{"formula": "free-standing (101) slab of tetragonal (P42/nmc) Hf0.5Zr0.5O2 with 5 cation layers", "case": "indexing cell: 3.6 × 3.6 × 5.2 Å, cation order: alternating Hf/Zr planes, NH3 coverage: 3 per 45 Å² cell on each face", "xc": "r2SCAN+rVV10", "remark": "not checked against measurements; it may have no barrier to the lower form; some molecules are loosely bound and turn easily; sensitive to the arrangement of H; only metastable", "mean Bader charge of NH3 bound to no cations (at the face with the higher vacuum level) [e]": 0.00, "average bond length of NH3 bonded to 1 cation on the surface with the higher vacuum level [Å]": 2.33, "⟨q_Bader⟩ for NH3 coordinated by 1 cation on the higher-E_vac surface [e]": 0.05, "mean cation–O bond length for 2-coordinate O on the higher-vacuum-level side [Å]": 2.04, "average Bader charge of 2-fold cation-coordinated oxygen at the higher-vacuum-level surface [e]": -1.30, "mean cation–O bond length for 3-coordinate O on the higher-vacuum-level side [Å]": 2.13}